orthorhombic InAlPBi in P222₁, no. 17, on the lattice of InAlPSb; mBEEF; theoretical band gap E_g 0.15 eV
InAlBAs3 in Cm; AM05 (remark: doubtful: it includes the strain energy of another functional's geometry); E_form -0.06 eV atom⁻¹
cubic SrScIr₄ in F4̄3m, no. 216; rev-vdW-DF2; E_form -0.41 eV atom⁻¹
rhombohedral ThCdNAs in R3̄m, no. 166; HSE; theoretical band gap E_g 1.06 eV
rhombohedral ZrTe₂ in R3̄m, no. 166, at 1.5 GPa; r²SCAN+D3(BJ); N(E) within ~0.2 eV of E_F 0.238 states/eV per atom; average Fermi velocity 4.919 10⁵ m/s
orthorhombic BaCaMgTe₃ in Cmcm, no. 63, +3% biaxial strain in the (100) plane; HSEsol; theoretical band gap E_g 2.32 eV
tetragonal LuRu₂Ga₂B in P4/mmm, no. 123; r²SCAN; crystal density 9.561 g cm⁻³; average nearest-neighbor distance 2.285 Å; lattice parameter along the a axis 4.145 Å; c-axis length 5.331 Å; average Lu-site bond length (2 nearest neighbors) 2.665 Å
cubic Ca₂CdH₆ in Fm3̄m, no. 225; r²SCAN; hole conductivity effective mass (directional harmonic mean) 0.239 m_0
tetragonal MgZn₂S₃ in I4̄m2, no. 119, at 1 GPa; r²SCAN; volume per atom 20.2 Å³/atom
monoclinic AgAl₅ in P2/m, no. 10; LDA; theoretical band gap E_g 0.00 eV
monoclinic Cu₂CdSiTeS₃ in Cm, no. 8; MACE-MPA-0+D3(BJ) (machine-learned potential); modulus of rigidity (Hill average) 21.13 GPa; Hill-averaged Young's modulus 57.50 GPa; max. Γ phonon freq. (computed cell) 460.7 cm^-1; alloy formation enthalpy from the I4̄2m parent compounds Cu₂CdSiS₄ and Cu₂CdSiTe₄ 33.60 meV/atom; isotropic Poisson ratio (VRH) 0.361; longitudinal acoustic velocity (polycrystalline average) 4.449 km/s
Pd9AlIn2 in Immm; PET-MAD-S 1.6 (machine-learned potential); E_form -0.55 eV atom⁻¹
monoclinic InAl₂AsPSb in C2, no. 5; HSE; max. Γ phonon freq. (computed cell) 391.2 cm^-1; alloy formation enthalpy from the Imm2 parent compounds InAl₂P₂Sb and InAl₂As₂Sb 0.510 meV/atom
orthorhombic Na₂GeBr₂Cl₂ in Cmmm, no. 65; LDA; incompressibility 22 GPa
cubic Rb₃RhH₆ in Fm3̄m, no. 225; HSE; theoretical band gap E_g 4.59 eV
Cu2Ga2SeTe3 in C2; r²SCAN+SOC; CBM effective mass 0.07 m_0
tetragonal NiAl₄Pb in P4/mmm, no. 123; GGA-PBEsol; volume per atom 19.1 Å³/atom
tetragonal BaRhSnGe₂ in I4mm, no. 107; AM05; volume per atom 22.4 Å³/atom
NbV2B6 in P6/mmm; PET-OMAD-S (machine-learned potential); modulus of rigidity (Hill average) 197.8 GPa; Hill-averaged Young's modulus 471.1 GPa; elastic modulus C11 565.9 GPa; elastic modulus C12 93.06 GPa; elastic modulus C13 161.8 GPa; elastic modulus C33 352.2 GPa
rhombohedral ordered Sn₀.₅Ge₀.₅ in R3̄m, no. 166, +1% biaxial strain in the (0001) plane; GFN1-xTB (tight binding); volume per atom 28.9 Å³/atom
cubic VFe₂Ga in Fm3̄m, no. 225; GGA-PBEsol; incompressibility 248 GPa
orthorhombic MgSiAsP in I2₁2₁2₁, no. 24; AK13; hole conductivity effective mass (directional harmonic mean) 0.454 m_0
rhombohedral CaMgTe₂ in R3̄m, no. 166, -1.2% biaxial strain in the (0001) plane; MACE-MPA-0 (machine-learned potential); E(ε) − E(0) 2.271 meV/atom; mean in-plane normal stress in the tension-positive convention -1.044 GPa
rock-salt NbC in Fm3̄m, no. 225, +2% biaxial strain in the (110) plane; SOGGA (remark: doubtful); E(ε) − E(0) 16.80 meV/atom